| compound | symmetry | method | enthalpy of formation [eV per atom] |
|---|---|---|---|
| Ba2AgZnN | P2_1/m | r2SCAN+rVV10 | -0.40 |
| Ca2Ir4Ga3Sn | P-4m2 | r²SCAN | -0.60 |